| Crystal | System | Functional | Remark | Result |
|---|---|---|---|---|
| non-crystalline In–Ga–Zn oxide with [In]:[Ga]:[Zn] = 3:1:2 | Zn atom (bonded to 4 O; 2.26 Å from the defect) at interstitial H (charge +1; as a hydroxyl; nearest metals Zn at 2.3 Å, Zn at 2.5 Å, Zn at 2.5 Å, In at 2.6 Å and In at 2.7 Å) | DFT-r2SCAN | such values missed their lab check; a learned potential made the glass; the sign means little, as η is near 1 | ⁶⁷Zn quadrupolar coupling constant C_Q -21.0 MHz; quadrupolar asymmetry parameter ηQ 0.91 |
| a-InGaZnO₄ (cooling rate 3 K/ps) | Zn atom (bonded to 3 O; to 4 O without the defect; 1.64 Å from the defect) at an O vacancy (charge 0; the missing O was bonded to 2 In and 1 Zn; nearest metals Zn at 1.6 Å, In at 1.9 Å, In at 1.9 Å, Ga at 3.3 Å and Zn at 3.6 Å) | LAK on r2SCAN geometries | such values missed their lab check; a learned potential made the glass | ⁶⁷Zn quadrupolar coupling constant C_Q 18.3 MHz |
| In-Zn-O in the amorphous phase (In:Zn at. ratio 1:3) | Zn atom (bonded to 4 O at 1.88 to 2.10 Å), melt-quench model no. 3, without defects | HSE06 on r2SCAN geometries | such values missed their lab check; a learned potential made the glass | ⁶⁷Zn quadrupolar coupling constant C_Q -26.3 MHz |
| non-crystalline In–Ga–Zn oxide with [In]:[Ga]:[Zn] = 5:1:6 | Zn atom (bonded to 4 O at 1.89 to 2.04 Å), melt-quench model no. 1, without defects | LAK on r2SCAN geometries | such values missed their lab check; a learned potential made the glass | ⁶⁷Zn quadrupolar coupling constant C_Q -23.4 MHz |
| non-crystalline In–Ga–Zn oxide with [In]:[Ga]:[Zn] = 2:1:2 | Zn atom (neighbours O at 1.93, 2.01 and 2.03 Å; H at 1.67 Å; nearest metal Zn at 2.74 Å; 1.67 Å from the defect) at an O vacancy holding one H (charge +1; as H on metal; the missing O was bonded to 1 In, 1 Ga and 2 Zn; nearest metals Zn at 2.0 Å, Zn at 2.0 Å, Ga at 2.2 Å, In at 2.9 Å and Zn at 3.1 Å) | LAK on r2SCAN geometries | such values missed their lab check; a learned potential made the glass; includes a lasting rearrangement of the glass | ⁶⁷Zn quadrupolar coupling constant C_Q 23.5 MHz; quadrupolar asymmetry parameter ηQ 0.32 |
| In-Zn-O in the amorphous phase (In:Zn at. ratio 1:5) | Zn atom (bonded to 4 O; 2.61 Å from the defect) at an O vacancy holding one H (charge +1; as H on metal; the missing O was bonded to 1 In and 4 Zn; nearest metals Zn at 1.8 Å, Zn at 2.2 Å, In at 2.2 Å, Zn at 2.6 Å and Zn at 2.7 Å) | LAK on r2SCAN geometries | such values missed their lab check; a learned potential made the glass | ⁶⁷Zn quadrupolar coupling constant C_Q 31.5 MHz |
| non-crystalline In–Ga–Zn oxide with [In]:[Ga]:[Zn] = 1:1:2 | Zn atom (bonded to 4 O at 1.84 to 2.26 Å), melt-quench model no. 2, without defects | HSE06 on r2SCAN geometries | such values missed their lab check; a learned potential made the glass | ⁶⁷Zn quadrupolar coupling constant C_Q -42.3 MHz |
| non-crystalline In–Ga–Zn oxide with [In]:[Ga]:[Zn] = 1:1:4 | Zn atom (bonded to 3 O; to 4 O without the defect; 3.33 Å from the defect) at an O vacancy holding one H (charge +1; as H on metal; the missing O was bonded to 4 Zn; nearest metals Zn at 2.1 Å, Zn at 2.3 Å, Zn at 2.4 Å, Zn at 2.6 Å and Zn at 3.3 Å) | DFT-r2SCAN | such values missed their lab check; a learned potential made the glass; includes a lasting rearrangement of the glass | ⁶⁷Zn quadrupolar coupling constant C_Q 50.4 MHz; quadrupolar asymmetry parameter ηQ 0.47 |
| amorphous In-Ga-Zn oxide (In:Ga:Zn = 1:3:6) | Zn atom (bonded to 3 O at 1.85 to 1.93 Å), defect-free, quenched sample 2 | LAK on r2SCAN geometries | such values missed their lab check; a learned potential made the glass | ⁶⁷Zn quadrupolar coupling constant C_Q 56.0 MHz |